crystal, symmetry, case, method, unpaired electrons (charge 0), unpaired electrons (charge -1)
CuMgVO4, Cmcm, Cu on Mg's site, r2SCAN with HSE06 band edges, 1, 0.00